α-GaN, In<sub>Ga</sub>-V<sub>Ga</sub> complex, charge 0, spin 3/2, about Cs symmetry, nucleus: Ga with 4 N at 1.93 to 1.94 Å, 1.94 Å from the atom with the most spin
functional: DD-PBE0 on HSE06 geometries
⁶⁹Ga quadrupole coupling constant: 9.04 MHz
site spin magnetisation (Voronoi-cell integration): -0.002 electrons